Calculated properties

Sr₃PbTi₂O₉ [P3̄m1, No. 164] was studied in r2SCAN meta-GGA, where its volume equals 13 Å³/atom.
Within DFT (PBEsol), ordered Ga₀.₅Al₀.₅As₀.₁₂₅P₀.₁₂₅Sb₀.₇₅ [Cm, No. 8] is found to have a volume of 27 Å³/atom.